Relaxed structures from a DFT study of interstitial H near the interface of monoclinic ZrO2(001) on amorphous SiO2

They can include metastable forms and reference structures, such as a clean host or a free molecule. Learned potentials proposed many of the starting structures, and made any amorphous part.

A periodic cell (HO178Si39Zr50, charge +1), relaxed in r2SCAN:
268
Lattice="11.5549 0 0 0.1303 11.6515 0 0 0 26.6745" pbc="T T T"
O 10.617 1.87 0.132
O 0.582 4.125 0.067
O 2.938 8.701 0.114
O 8.058 8.921 0.126
O 3.504 11.419 0.079
O 1.198 6.815 0.211
O 6.263 4.179 0.323
O 2.836 2.299 0.513
O 0.638 9.399 0.509
O 7.543 0.294 0.624
O 9.785 5.364 0.558
Zr 5.777 11.497 0.661
O 5.512 7.069 0.817
Zr 3.579 6.822 1.027
Zr 10.128 9.087 1.001
Zr 0.835 2.26 1.254
Zr 7.875 4.53 1.254
Zr 9.231 0.794 1.418
Zr 4.81 3.207 1.38
Zr 0.18 5.638 1.598
Zr 2.473 10.189 1.562
Zr 6.915 8.053 1.683
O 1.246 0.328 1.812
O 3.712 4.912 1.801
O 8.434 2.726 1.86
O 5.966 9.824 1.918
O 10.792 7.433 2.059
O 5.551 1.475 2.374
O 10.246 10.793 2.444
O 7.849 6.223 2.49
O 0.956 3.825 2.575
O 3.36 8.46 2.609
O 10.948 1.765 2.784
O 1.796 6.335 2.813
O 8.737 8.738 2.765
O 3.94 11.065 2.804
O 6.399 4.054 2.864
O 8.216 0.559 3.306
O 3.587 2.863 3.257
O 10.44 5.161 3.261
O 1.283 9.819 3.29
O 5.978 7.653 3.535
Zr 0.257 0.011 3.699
Zr 7.248 2.324 3.73
Zr 2.698 4.651 3.732
Zr 9.621 7.036 3.758
Zr 4.933 9.441 3.779
Zr 4.05 1.071 4.049
Zr 1.831 8.014 4.147
Zr 8.792 10.403 4.128
Zr 10.982 3.392 4.187
Zr 6.422 5.746 4.195
O 2 0.784 4.462
O 4.413 5.429 4.523
O 6.775 10.103 4.524
O 8.977 3.021 4.604
O 11.373 7.593 4.635
O 5.942 1.338 5.081
O 1.344 3.668 5.145
O 10.671 10.644 5.107
O 8.32 5.982 5.166
O 3.712 8.32 5.201
O 11.286 1.477 5.396
O 2.129 6.126 5.442
O 4.474 10.812 5.396
O 6.712 3.815 5.452
O 9.088 8.458 5.451
O 1.417 9.078 5.946
O 3.663 2.087 5.957
O 10.613 4.459 6.001
O 8.395 11.46 5.974
O 6.047 6.671 6.108
Zr 1.648 1.755 6.333
Zr 6.393 11.055 6.35
Zr 8.592 4.095 6.423
Zr 4.003 6.421 6.415
Zr 10.995 8.696 6.41
Zr 10.033 0.421 6.776
Zr 5.408 2.772 6.762
Zr 0.815 5.124 6.809
Zr 7.8 7.416 6.839
Zr 3.181 9.735 6.775
O 2.225 11.548 7.102
O 4.455 4.578 7.192
O 6.846 9.223 7.19
O 9.189 2.307 7.321
O 11.471 6.933 7.328
O 6.322 1.07 7.735
O 11.008 10.37 7.726
O 1.677 3.409 7.772
O 8.666 5.725 7.833
O 4.076 8.039 7.83
O 0.156 1.294 8.006
O 4.878 10.613 8
O 7.133 3.643 8.072
O 2.504 5.98 8.067
O 9.478 8.261 8.16
O 2.036 9.369 8.538
O 8.913 0.063 8.617
O 4.351 2.449 8.624
O 11.231 4.758 8.684
O 6.75 7.12 8.768
Zr 1.163 11.197 8.934
Zr 8.019 1.876 8.997
Zr 3.408 4.269 9.012
Zr 5.755 8.904 9.03
Zr 10.366 6.601 9.175
Zr 4.783 0.59 9.338
Zr 0.185 2.945 9.395
Zr 7.197 5.28 9.492
Zr 2.554 7.617 9.486
Zr 9.495 9.903 9.475
O 2.79 0.255 9.742
O 5.202 4.92 9.906
O 7.483 9.65 9.85
O 0.546 7.258 10.038
O 9.791 2.152 10.216
O 11.352 10.343 10.344
O 6.655 0.868 10.356
O 2.053 3.213 10.363
O 0.596 1.07 10.523
O 9.071 5.474 10.479
O 4.462 7.838 10.473
O 7.5 3.329 10.614
O 2.91 5.643 10.624
O 5.178 10.305 10.628
O 9.839 8.089 10.931
O 2.176 8.961 11.12
O 4.359 1.591 11.184
O 11.322 3.913 11.283
O 9.078 11.017 11.346
Zr 2.377 1.365 11.539
O 6.798 6.194 11.607
Zr 10.606 0.425 11.662
Zr 9.302 3.724 11.732
Zr 4.758 5.959 11.719
Zr 7.105 10.585 11.73
Zr 6.193 2.282 11.865
Zr 0.231 8.407 11.88
Zr 3.909 9.42 12.025
Zr 1.567 4.684 12.086
O 2.752 11.162 12.424
O 5.029 3.927 12.505
O 1.488 6.822 12.45
Zr 8.472 7.147 12.491
O 7.499 8.863 12.509
H 1.883 10.756 12.614
O 2.582 2.954 12.94
O 11.606 10.334 12.93
O 7.215 0.752 13
O 9.6 1.808 12.968
O 4.145 7.643 13.042
O 5.381 10.724 13.125
O 0.442 1.016 13.166
O 7.58 3.192 13.193
O 9.445 5.098 13.185
O 3.266 5.46 13.265
O 10.651 7.239 13.332
Si 4.031 3.247 13.62
Si 2.664 7.02 13.619
O 4.811 1.729 13.701
O 0.442 4.84 13.684
Si 8.203 1.815 13.802
O 2.069 8.818 13.756
Si 10.708 5.717 14.039
Si 0.257 11.435 14.185
Si 5.001 0.17 14.297
O 8.154 7.033 14.472
O 10.424 11.184 15.01
O 3.779 11.346 14.975
O 4.026 3.754 15.102
O 2.165 6.975 15.216
Si 1.657 8.533 15.341
O 8.125 1.734 15.413
O 1.324 11.461 15.379
O 6.063 0.242 15.495
O 10.547 5.511 15.631
O 11.65 8.872 15.622
O 9.007 9.134 15.799
Si 8.249 7.694 15.93
Si 10.407 9.878 16.018
Si 2.701 11.012 16.092
Si 6.827 1.371 16.366
O 2.563 9.42 16.351
O 6.774 7.896 16.527
O 5.923 2.698 16.602
Si 4.545 3.562 16.608
O 4.748 5.064 17.126
O 9.013 6.853 17.106
Si 10.32 5.912 17.18
O 2.925 0.134 17.436
O 3.352 2.78 17.357
O 10.565 10.382 17.531
O 11.616 6.743 17.703
O 4.548 7.712 17.72
O 7.183 0.722 17.794
Si 6.038 8.361 17.876
O 6.244 9.961 17.955
Si 4.132 6.185 18.119
O 2.542 6.036 18.22
Si 2.912 1.525 18.263
O 10.13 4.688 18.259
O 1.404 1.719 18.768
Si 7.069 11.091 18.783
Si 1.141 6.462 18.882
Si 10.183 10.646 19.082
O 6.609 7.787 19.294
O 8.562 10.645 19.261
O 4.008 1.434 19.423
O 10.735 0.39 19.527
O 4.833 5.848 19.533
O 1.35 7.803 19.738
Si 10.76 4.411 19.762
O 0.578 5.272 19.823
Si 0.308 1.476 19.935
O 10.851 9.473 19.981
O 6.101 11.42 20.042
O 11.074 2.868 20.091
Si 6.111 6.556 20.216
O 7.347 5.543 20.389
O 1.824 10.237 20.508
Si 4.825 0.755 20.633
Si 0.739 9.022 20.576
O 9.774 4.889 20.95
O 1.135 1.002 21.27
O 5.687 1.896 21.368
O 3.672 0.048 21.563
Si 8.311 5.036 21.586
Si 2.203 11.357 21.634
O 5.566 6.971 21.695
O 7.721 3.599 22.123
O 5.235 4.338 22.095
O 0.562 8.6 22.132
Si 6.196 3.06 22.344
Si 5.092 5.821 22.735
O 8.327 6.167 22.773
O 1.765 10.718 23.084
O 3.595 5.946 23.265
Si 0.8 9.443 23.491
O 6.025 2.431 23.84
O 6.061 5.901 24.032
Si 7.484 6.633 24.091
O 10.934 9.923 24.072
O 7.265 8.215 24.328
O 10.232 0.716 24.425
O 1.751 4.692 24.428
O 11.353 3.009 24.495
O 3.539 1.44 24.636
O 8.416 10.485 24.571
Si 3.257 5.19 24.664
O 1.405 8.495 24.657
O 10.839 5.54 24.832
Si 4.833 2.424 24.914
Si 9.936 10.869 24.892
O 4.199 3.902 24.988
Si 0.367 4.387 25.132
Si 11.209 1.633 25.284
O 8.265 6.064 25.404
Si 7.411 9.473 25.352
O 1.151 1.073 25.742
O 6.069 10.256 25.774
O 3.48 6.184 25.867
Si 9.816 6.262 25.851
Si 2.788 1.094 26.032
O 10.255 7.778 26.084
Si 1.436 8.296 26.255
O 5.295 1.841 26.378
O 10.086 10.868 26.515

A periodic cell (HO178Si39Zr50, charge -1), relaxed in r2SCAN:
268
Lattice="11.5549 0 0 0.1303 11.6515 0 0 0 26.6745" pbc="T T T"
O 0.558 4.113 0.044
O 10.61 1.842 0.098
O 2.905 8.701 0.078
O 8.028 8.91 0.102
O 3.491 11.41 0.051
O 1.179 6.798 0.185
O 6.233 4.19 0.3
O 2.803 2.29 0.486
O 9.757 5.344 0.531
O 0.604 9.382 0.483
O 7.513 0.265 0.613
Zr 5.739 11.486 0.691
O 5.481 7.066 0.771
Zr 3.551 6.817 0.996
Zr 10.094 9.075 0.986
Zr 0.811 2.243 1.241
Zr 7.848 4.513 1.235
Zr 9.203 0.779 1.401
Zr 4.792 3.209 1.393
Zr 2.445 10.176 1.542
Zr 0.154 5.624 1.588
Zr 6.885 8.028 1.669
O 1.221 0.315 1.776
O 8.403 2.703 1.811
O 3.675 4.91 1.757
O 5.944 9.8 1.893
O 10.756 7.415 2.016
O 5.524 1.452 2.363
O 10.214 10.77 2.404
O 7.816 6.202 2.463
O 0.929 3.804 2.554
O 3.33 8.438 2.567
O 8.705 8.717 2.731
O 10.919 1.743 2.758
O 6.364 4.028 2.834
O 1.76 6.316 2.792
O 3.925 11.05 2.76
O 3.565 2.858 3.233
O 10.421 5.151 3.233
O 8.199 0.549 3.285
O 1.262 9.809 3.255
O 5.942 7.631 3.501
Zr 7.219 2.307 3.723
Zr 2.66 4.642 3.73
Zr 9.59 7.023 3.743
Zr 0.362 11.649 3.687
Zr 4.9 9.424 3.767
Zr 4.018 1.055 4.041
Zr 1.803 7.999 4.135
Zr 8.754 10.381 4.112
Zr 10.957 3.376 4.179
Zr 6.391 5.724 4.188
O 1.97 0.765 4.429
O 8.946 3.034 4.535
O 4.382 5.405 4.491
O 6.734 10.088 4.484
O 11.341 7.589 4.586
O 5.915 1.324 5.051
O 1.325 3.658 5.123
O 8.294 5.974 5.133
O 10.64 10.64 5.062
O 3.68 8.313 5.164
O 11.266 1.471 5.378
O 6.682 3.8 5.417
O 2.105 6.114 5.421
O 9.056 8.446 5.404
O 4.439 10.808 5.361
O 3.629 2.066 5.922
O 1.377 9.066 5.903
O 8.359 11.409 5.941
O 10.585 4.422 5.976
O 6.014 6.648 6.071
Zr 1.618 1.732 6.347
Zr 6.35 11.038 6.344
Zr 8.557 4.074 6.404
Zr 3.971 6.387 6.415
Zr 10.957 8.673 6.394
Zr 9.993 0.409 6.753
Zr 5.369 2.756 6.757
Zr 0.793 5.084 6.821
Zr 7.769 7.4 6.829
Zr 3.138 9.722 6.764
O 6.803 9.201 7.146
O 2.186 11.535 7.08
O 9.081 2.253 7.19
O 4.432 4.56 7.176
O 11.43 6.897 7.262
O 6.26 1.042 7.696
O 10.963 10.353 7.679
O 1.665 3.364 7.75
O 8.638 5.696 7.8
O 4.033 8.014 7.779
O 0.12 1.267 8.018
O 7.095 3.629 8.043
O 4.829 10.586 7.972
O 2.479 5.929 8.057
O 9.445 8.241 8.086
O 1.988 9.35 8.479
O 8.875 0.065 8.558
O 4.31 2.43 8.581
O 11.232 4.72 8.652
O 6.715 7.088 8.725
Zr 7.991 1.885 8.977
Zr 3.367 4.231 9.049
Zr 5.711 8.886 9.018
Zr 1.115 11.182 8.955
Zr 10.318 6.551 9.132
Zr 4.737 0.582 9.347
Zr 9.448 9.908 9.415
Zr 0.176 2.914 9.451
Zr 7.151 5.253 9.5
Zr 2.526 7.602 9.466
O 2.728 0.249 9.719
O 7.458 9.585 9.806
O 5.167 4.877 9.912
O 0.529 7.142 9.943
O 9.728 2.415 9.958
O 6.639 0.854 10.314
O 11.329 10.205 10.261
O 2.039 3.209 10.368
O 9.043 5.408 10.448
O 4.441 7.823 10.398
O 0.476 0.975 10.649
O 7.417 3.308 10.603
O 5.194 10.326 10.585
O 2.899 5.643 10.666
O 9.772 7.967 10.807
O 2.116 8.931 11.028
O 4.347 1.632 11.141
O 9.03 11.047 11.215
O 11.333 3.913 11.323
Zr 2.331 1.2 11.641
O 6.788 6.151 11.578
Zr 9.302 3.654 11.673
Zr 7.093 10.545 11.697
Zr 6.168 2.231 11.849
Zr 4.745 5.932 11.76
Zr 0.126 8.319 11.754
Zr 10.829 11.626 11.939
Zr 3.845 9.441 11.978
Zr 1.582 4.697 12.143
O 3.004 11.193 12.389
O 1.459 6.883 12.522
Zr 8.473 7.095 12.465
O 7.588 8.84 12.468
O 5.013 3.887 12.598
O 11.101 9.907 12.781
O 9.67 1.662 12.921
O 7.228 0.69 12.964
O 2.556 2.927 12.95
O 4.342 7.633 12.985
O 7.64 3.105 13.14
O 9.413 4.992 13.173
O 5.458 10.604 13.186
O 0.648 0.71 13.306
O 3.249 5.573 13.336
O 10.573 7.131 13.276
H 2.506 8.736 13.259
Si 2.754 7.212 13.543
Si 4.01 3.107 13.637
O 4.769 1.605 13.699
Si 8.263 1.728 13.735
O 0.444 4.823 13.736
Si 10.657 5.64 14.016
Si 5 0.051 14.323
O 8.159 7.01 14.47
O 1.494 10.053 14.484
Si 0.758 11.497 14.661
O 3.916 3.596 15.129
O 2.271 7.532 15.122
O 3.858 11.203 15.148
O 10.789 11.186 15.189
O 8.173 1.689 15.362
O 6.099 0.242 15.489
O 10.454 5.421 15.617
Si 1.582 8.916 15.638
O 9.019 9.218 15.653
O 1.458 0.49 15.923
Si 8.319 7.753 15.874
O 11.585 8.774 16.101
Si 10.401 9.898 16.117
Si 6.862 1.388 16.316
Si 2.866 11.239 16.409
O 5.972 2.743 16.541
O 6.862 7.917 16.539
Si 4.593 3.617 16.577
O 2.446 9.705 16.796
O 4.784 5.183 16.915
Si 10.356 5.92 17.143
O 9.157 7.001 17.077
O 3.486 2.992 17.57
O 0.202 6.593 17.597
O 10.249 10.456 17.615
O 3.429 0.327 17.665
O 4.64 7.767 17.746
O 7.203 0.782 17.779
Si 6.148 8.383 17.89
Si 4.236 6.216 18.039
O 6.378 9.973 17.988
O 10.107 4.769 18.307
O 2.657 6.091 18.273
Si 3.071 1.708 18.44
O 1.498 1.705 18.781
Si 1.206 6.467 18.846
Si 7.059 11.191 18.808
Si 10.101 10.746 19.177
O 6.71 7.766 19.299
O 5.013 5.743 19.378
O 10.772 0.45 19.539
O 8.502 10.847 19.492
O 1.276 7.859 19.649
O 3.985 1.784 19.757
Si 10.805 4.462 19.769
O 0.632 5.31 19.827
Si 0.368 1.513 19.927
O 5.955 11.507 19.948
O 10.805 9.553 20.03
O 11.151 2.917 20.057
Si 6.198 6.499 20.16
O 7.437 5.504 20.399
Si 0.708 9.056 20.546
O 1.808 10.261 20.505
Si 4.82 0.829 20.748
O 9.855 4.894 21.013
O 1.157 1.032 21.287
O 3.667 0.034 21.609
O 5.836 1.764 21.576
Si 8.382 5.041 21.625
O 5.547 6.889 21.605
Si 2.193 11.365 21.646
O 5.281 4.262 22.071
O 0.568 8.586 22.097
O 7.794 3.614 22.198
Si 6.283 3.042 22.435
Si 5.095 5.759 22.675
O 8.35 6.207 22.775
O 1.732 10.711 23.081
O 3.594 5.878 23.195
Si 0.768 9.427 23.465
O 6.098 2.515 23.963
O 6.059 5.886 23.971
O 10.887 9.902 24.015
Si 7.465 6.647 24.079
O 7.214 8.221 24.315
O 10.222 0.698 24.39
O 1.721 4.714 24.404
O 11.353 2.99 24.468
O 8.382 10.48 24.544
O 3.568 1.449 24.629
Si 3.234 5.199 24.634
O 1.362 8.479 24.631
O 10.796 5.511 24.805
Si 9.908 10.854 24.86
Si 4.838 2.452 24.958
O 4.163 3.912 24.993
Si 0.344 4.376 25.113
Si 11.206 1.609 25.254
Si 7.372 9.482 25.346
O 8.231 6.066 25.391
O 1.15 1.042 25.68
O 3.462 6.235 25.796
Si 9.789 6.249 25.833
O 6.035 10.267 25.762
Si 2.78 1.087 26.008
O 10.23 7.764 26.047
Si 1.403 8.282 26.234
O 5.271 1.85 26.414
O 10.063 10.848 26.476

A periodic cell (HO178Si39Zr50, charge +1), relaxed in HSE06:
268
Lattice="11.5549 0 0 0.1303 11.6515 0 0 0 26.6745" pbc="T T T"
O 0.56 4.124 0.093
O 2.911 8.714 0.132
O 8.035 8.909 0.124
O 3.502 11.427 0.112
O 10.619 1.849 0.152
O 1.201 6.814 0.244
O 6.248 4.184 0.357
O 2.823 2.305 0.548
O 0.614 9.389 0.536
O 9.747 5.355 0.562
O 7.531 0.283 0.655
Zr 5.777 11.493 0.666
O 5.485 7.09 0.823
Zr 3.563 6.831 1.012
Zr 10.104 9.082 1.002
Zr 0.823 2.257 1.271
Zr 7.851 4.521 1.28
Zr 9.213 0.797 1.437
Zr 4.794 3.219 1.422
Zr 0.154 5.641 1.615
Zr 2.451 10.191 1.582
Zr 6.885 8.061 1.689
O 1.23 0.328 1.829
O 3.691 4.933 1.813
O 8.404 2.713 1.862
O 5.93 9.822 1.915
O 10.755 7.423 2.058
O 5.522 1.483 2.401
O 10.217 10.796 2.449
O 7.814 6.226 2.492
O 0.929 3.825 2.584
O 3.324 8.457 2.615
O 10.941 1.763 2.791
O 1.751 6.328 2.842
O 8.715 8.739 2.75
O 3.91 11.055 2.828
O 6.383 4.05 2.875
O 8.209 0.567 3.319
O 3.568 2.874 3.266
O 10.425 5.168 3.264
O 1.27 9.826 3.304
O 5.952 7.656 3.528
Zr 0.239 0.009 3.701
Zr 7.223 2.317 3.73
Zr 2.671 4.658 3.736
Zr 9.595 7.037 3.744
Zr 4.901 9.437 3.78
Zr 4.02 1.073 4.05
Zr 8.762 10.4 4.123
Zr 10.963 3.394 4.186
Zr 6.388 5.752 4.193
Zr 1.804 8.015 4.157
O 1.972 0.789 4.465
O 4.386 5.428 4.526
O 6.742 10.113 4.506
O 8.953 3.052 4.566
O 11.343 7.612 4.62
O 5.908 1.339 5.072
O 1.317 3.673 5.145
O 10.64 10.649 5.1
O 8.284 5.989 5.152
O 3.677 8.328 5.199
O 11.271 1.477 5.395
O 6.69 3.805 5.437
O 9.062 8.451 5.416
O 4.452 10.804 5.395
O 2.115 6.12 5.454
O 3.633 2.08 5.942
O 10.591 4.444 5.991
O 1.39 9.061 5.957
O 8.368 11.425 5.959
O 6.018 6.668 6.088
Zr 1.625 1.749 6.329
Zr 6.363 11.056 6.33
Zr 8.568 4.088 6.385
Zr 3.982 6.411 6.411
Zr 10.964 8.691 6.386
Zr 9.999 0.421 6.75
Zr 5.37 2.777 6.74
Zr 0.791 5.108 6.808
Zr 7.773 7.417 6.81
Zr 3.151 9.738 6.774
O 2.183 11.539 7.099
O 9.097 2.271 7.216
O 4.432 4.582 7.195
O 6.809 9.211 7.159
O 11.435 6.918 7.293
O 6.264 1.077 7.698
O 10.98 10.371 7.72
O 1.662 3.405 7.755
O 8.643 5.726 7.804
O 4.043 8.039 7.81
O 0.137 1.29 8.013
O 7.114 3.654 8.038
O 4.86 10.606 7.98
O 2.496 5.968 8.082
O 9.457 8.267 8.082
O 8.89 0.075 8.556
O 4.314 2.456 8.576
O 2.029 9.374 8.551
O 11.225 4.743 8.656
O 6.721 7.098 8.726
Zr 1.124 11.199 8.928
Zr 7.999 1.889 8.952
Zr 3.363 4.247 9.011
Zr 5.744 8.89 8.985
Zr 10.31 6.567 9.093
Zr 4.76 0.615 9.304
Zr 0.167 2.937 9.405
Zr 7.161 5.257 9.449
Zr 9.474 9.924 9.402
Zr 2.549 7.617 9.467
O 2.747 0.249 9.712
O 7.488 9.601 9.804
O 5.16 4.934 9.921
O 9.737 2.382 10.001
O 0.551 7.156 9.978
O 6.633 0.864 10.297
O 2.027 3.212 10.343
O 11.351 10.239 10.329
O 9.011 5.42 10.426
O 4.443 7.819 10.431
O 0.493 1.018 10.607
O 7.417 3.324 10.57
O 5.214 10.306 10.568
O 2.877 5.636 10.67
O 9.808 7.95 10.768
O 4.361 1.644 11.098
O 2.115 8.926 11.148
O 9.035 11.126 11.163
O 11.336 3.924 11.289
Zr 2.382 1.22 11.558
Zr 9.283 3.698 11.63
O 6.756 6.227 11.6
Zr 4.757 5.971 11.675
Zr 0.15 8.27 11.691
Zr 7.129 10.568 11.66
Zr 10.657 0.146 11.827
Zr 6.181 2.244 11.824
Zr 3.875 9.554 11.93
Zr 1.575 4.625 12.061
O 3.031 11.234 12.386
O 5.033 3.885 12.541
Zr 8.471 7.112 12.468
O 7.701 8.904 12.471
O 1.482 6.927 12.578
O 10.815 9.888 12.74
O 7.252 0.722 12.932
O 9.69 1.688 12.919
O 2.57 2.908 12.899
O 4.003 7.8 13.045
O 7.674 3.131 13.085
O 9.448 5.03 13.126
O 5.502 10.626 13.126
O 0.607 0.543 13.212
O 3.311 5.457 13.305
O 10.596 7.166 13.254
H 10.302 9.726 13.536
O 4.806 1.621 13.638
Si 4.03 3.125 13.593
Si 2.728 6.942 13.612
Si 8.27 1.762 13.72
O 0.482 4.849 13.667
Si 10.691 5.655 13.984
Si 5.052 0.076 14.271
O 1.502 9.834 14.281
O 8.156 7.004 14.445
Si 0.785 11.313 14.549
O 3.936 3.566 15.096
O 2.274 7.445 15.084
O 10.834 11.007 15.128
O 3.902 11.198 15.057
O 8.176 1.723 15.338
O 6.131 0.259 15.443
O 10.519 5.423 15.577
Si 1.629 8.843 15.585
O 9.113 9.114 15.666
O 1.47 0.323 15.785
Si 8.329 7.686 15.885
O 0.121 8.733 16.139
Si 10.461 9.814 16.186
Si 6.875 1.394 16.308
Si 2.928 11.196 16.326
O 5.969 2.732 16.534
O 6.885 7.917 16.538
Si 4.58 3.591 16.567
O 2.553 9.643 16.651
O 4.739 5.156 16.904
Si 10.375 5.847 17.133
O 9.135 6.88 17.058
O 3.465 2.94 17.526
O 3.414 0.299 17.591
O 0.186 6.563 17.611
O 10.309 10.425 17.64
O 7.213 0.752 17.748
O 4.651 7.735 17.715
Si 6.149 8.363 17.891
Si 4.224 6.197 18.041
O 6.371 9.954 17.984
O 10.143 4.678 18.267
O 2.644 6.103 18.271
Si 3.059 1.661 18.409
O 1.49 1.635 18.752
Si 7.065 11.172 18.796
Si 1.19 6.441 18.866
Si 10.113 10.718 19.209
O 6.699 7.743 19.294
O 5.008 5.723 19.366
O 8.51 10.816 19.46
O 10.773 0.423 19.554
O 3.984 1.72 19.709
O 1.24 7.822 19.681
Si 10.809 4.408 19.757
O 0.627 5.269 19.823
Si 0.384 1.472 19.93
O 5.983 11.505 19.942
O 11.18 2.877 20.061
O 10.8 9.529 20.067
Si 6.184 6.48 20.161
O 7.419 5.487 20.397
O 1.811 10.211 20.526
Si 0.699 9.021 20.59
Si 4.824 0.807 20.735
O 9.832 4.846 20.97
O 1.183 0.992 21.274
O 3.682 0 21.593
O 5.806 1.772 21.562
Si 8.373 5.016 21.611
O 5.524 6.876 21.594
Si 2.212 11.325 21.649
O 5.272 4.261 22.1
O 0.561 8.571 22.143
O 7.777 3.599 22.195
Si 6.268 3.031 22.438
Si 5.098 5.762 22.689
O 8.365 6.188 22.755
O 1.755 10.691 23.091
O 3.608 5.882 23.239
Si 0.785 9.422 23.499
O 6.084 2.488 23.962
O 6.081 5.912 23.965
Si 7.497 6.65 24.06
O 10.919 9.917 24.063
O 7.257 8.226 24.314
O 10.247 0.707 24.444
O 11.355 3.005 24.521
O 1.749 4.698 24.46
O 8.411 10.486 24.573
O 3.565 1.456 24.68
Si 3.258 5.195 24.67
O 1.376 8.49 24.681
O 10.836 5.535 24.855
Si 9.931 10.863 24.897
Si 4.846 2.449 24.978
O 4.193 3.916 25.037
Si 0.363 4.385 25.157
Si 11.216 1.628 25.306
O 8.262 6.075 25.373
Si 7.403 9.476 25.351
O 1.162 1.088 25.766
O 3.476 6.223 25.844
O 6.071 10.271 25.777
Si 9.798 6.253 25.859
Si 2.799 1.107 26.068
O 10.244 7.764 26.108
Si 1.413 8.295 26.28
O 5.278 1.851 26.442
O 10.067 10.85 26.519
